DFT results

- the 180° domain wall on (21-30) in wurtzite GaN, an IDB* with a kink every 2½ cells, whose step moves those kinks, at -2% biaxial strain across the polar axis: r²SCAN+rVV10 mean bond distance around Ga atoms in the domain interior 1.924 Å, d_mean(Ga) at the domain wall 1.917 Å, ⟨d(Ga)⟩, saddle point of wall motion 1.913 Å